At the r2SCAN+rVV10 level, Ca-doped m-ZrO₂ (P21/c), 6.25 cat% Ca, with 3.12% compensating O vacancies (epitaxial constraint: polar phase (001), biaxial strain +2%, orientation of lowest energy for this phase, 1 SQS, Zr₃₀Ca₂O₆₂) shows a density of 5.591 g/cc and an effective frequency of the polar lattice vibrations of 344 cm^-1. According to r2SCAN on HSE06 geometries, a Pd-on-Zr substitution (Pd_{Zr}) in baddeleyite (ZrO₂) (charge -3, spin 1/2, about C1 symmetry, nucleus: O with 3 Zr at 2.12 to 2.17 Å and 1 Pd at 2.26 Å, 2.26 Å from the atom with the most spin) (remark: in a test radical the isotropic part was over 25% off the all-electron value) has an isotropic hyperfine parameter a for ¹⁷O of -56.3 MHz and an anisotropic ¹⁷O hyperfine coupling constant b (A∥ = a + 2b) of -12.7 MHz. According to ωB97X-D3(BJ), the gas-phase abstraction MoHCp(CO)3 + NH2 → MoCp(CO)3 + NH3 has a Mo–H interatomic distance for the bond that reacts in the first reactant of 1.70 Å, a Mayer's bond order for the reacting molybdenum-hydrogen bond in the first-listed reactant of 0.72 and a Hirshfeld atomic charge on molybdenum in reactant 1 of 0.30 e. At the DFT-PBEsol level, the band of the antisymmetric Si-Cl stretch of Cl bonded to Si (one mode per cell) at the reacting site after the step SiCl2(g) → SiCl2* (at neighbouring atoms of two dimers in one row (bare Ge and bare Ge)) on adsorbate-free Si(001)-(2x1) (cell area 2.4 nm²) (remark: the product may have lower forms) shows an avg. bond length (stretching bonds) of 2.067 Å. According to DFT-r2SCAN, a Ga atom (with a share of the trapped electrons; neighbours O at 1.84, 1.89 and 2.00 Å; nearest metal Ga at 2.47 Å; 1.57 Å from the defect) at an O vacancy (charge 0; the missing O was bonded to 2 Ga; nearest metals Ga at 1.6 Å, Ga at 1.7 Å, Ga at 2.6 Å, In at 3.3 Å and In at 3.5 Å) in amorphous In-Ga oxide (In:Ga = 1:2) (remark: a learned potential made the glass) has a gain ΔN_s in sphere-integrated s-state occupation, referenced to the same atom in the defect-free system of 0.08. At the LAK on r2SCAN geometries level, a Zn atom (bonded to 6 O at 2.00 to 2.27 Å) in amorphous gallium zinc oxide with an atomic Ga:Zn ratio of 1:1 (melt-quench model no. 4, without defects) (remark: such values missed their lab check; a learned potential made the glass) shows a zinc-67 quadrupolar coupling C_Q of 16.1 MHz. According to r2SCAN+rVV10//rev-vdW-DF2, SiH₄* → SiH₃* + H* on Co/Si-terminated CoSi(100) with 0.6 iPr-dad per nm² (1.56 nm² cell, iPr-dad: 1,4-diisopropyl-1,4-diazabutadiene) (remark: not checked against measurements; the energy of spin polarization is rev-vdW-DF2's; an adsorbed state may be short-lived; the slab's lower magnetic state isn't used) has a ΔE_rxn (species adsorbed separately) of -0.67 eV. According to DFT-HSE06, a C-on-Al substitution neighboring a Ga-on-Al substitution (C_{Al}–Ga_{Al}) in alpha-Al₂O₃ in No. 167 (charge +3, spin 1, about C1 symmetry, nucleus: O with 4 Al at 1.87 to 2.07 Å, 2.44 Å from the atom with the most spin) has an isotropic hyperfine parameter a for ¹⁷O of -11.5 MHz, an anisotropic ¹⁷O hyperfine coupling constant b (A∥ = a + 2b) of -14.1 MHz, an atomic spin population (Voronoi partitioning) of 0.161 electrons, a l = 0 projected spin population in the atom's PAW sphere of 0.004 electrons and a p-orbital spin population in the atom's PAW sphere of 0.143 electrons.